A C atom (bonded to 3 H and C) of intact adsorbed EtNH2 on clean NiAl(110) surface (θ = 1.08 nm⁻²) was studied in r2SCAN ΔSCF on r2SCAN+rVV10 geometries (remark: its lab check passed, but had no case like this; the hole is probably overscreened in this small cell; a charge-transfer final state, so the main line may lie higher), where its C 1s BE (vs. E_F, one-point calibration to experiment) equals 286.26 eV.
Within HSE06 ΔSCF on r2SCAN+rVV10 geometries, a C atom (in C4H8O; bonded to H, O and C, and to C of the surface) of reacted butanal (turned into C5H11O (with CH3 from the slab, on Si)) on amorphous SiO2 with surface densities of 2.1 OSi(CH3)3 and 2.1 OH per nm² (θ = 0.69 nm⁻²) (remark: its lab check passed, but had no case like this; one small patch, and a learned potential made the glass; the surface is metastable, as it has a lower form; other products may be lower) is found to have a C 1s BE (vs. E_vac of the adsorbate-free surface, one-point calibration to experiment) of 291.26 eV.
Within r2SCAN ΔSCF on r2SCAN+rVV10 geometries, a C atom (in C3H9Si; bonded to 3 H and Si; one of 3 alike) of reacted SiHMe3 (split into C3H9Si (on O) and H (on La)) on bare hexagonal La2O3(0001) (coverage 0.83 per nm²) (remark: its lab check passed, but had no case like this; other products may be lower; a little less sure, as it converged slowly) is found to have a C 1s BE (vs. E_vac of the adsorbate-free surface, one-point calibration to experiment) of 288.92 eV.
Within r2SCAN ΔSCF on r2SCAN+rVV10 geometries, a C atom (in C2H5Ga; bonded to 3 H and C) of reacted GaEt3 (split into C2H5Ga (on Pd) and 2 × C2H5 (on Pd)) on pristine Pd(111) (θ = 0.95 nm⁻²) (remark: its lab check passed, but had no case like this; other products may be lower; a charge-transfer final state, so the main line may lie higher) is found to have a C 1s BE (vs. E_F, one-point calibration to experiment) of 284.68 eV.